Computed values

| Compound | System | Method | Remark | Result |
|---|---|---|---|---|
| amorphous SiO₂ surface carrying 4.1 × 10¹⁴ OH/cm² | band of the bend of OH bonded to Si (mixed with the Si-O stretch of OH bonded to Si; motion of the slab's own bonds; the lower in wavenumber of 2 such; 5 modes per cell) at the reacting site before the step O-H* + HfCl4 → O-HfCl3* + HCl, supercell cross-section 1.5 nm² | r²SCAN+rVV10 | such values missed their lab check in r2SCAN+rVV10; one small patch, and a learned potential made the glass | intensity-weighted harmonic frequency ΣI_iω_i/ΣI_i 886 cm^-1; harmonic freq. (deuterated, H → D) 773 cm^-1 |
| gas-phase dissociation Hf(OMe)4(py)⁺ → Hf(OMe)4⁺ + pyridine | py: pyridine | ωB97M-V//ωB97X-D3(BJ) | not checked against measurements | dissociation energy at 0 K 1.88 eV |